Computed values

When Sr on Hf's site next to Zr on Hf's site in monoclinic HfO2 (space group P21/c) is calculated with hybrid DFT (HSE06) (remark: the host may rearrange around Sr_Hf–Zr_Hf(+2); the host may rearrange around Sr_Hf(+2)), the pair binding energy for Fermi level at the host's own trapped hole's level (energy cost of separating the pair) is -0.42 eV.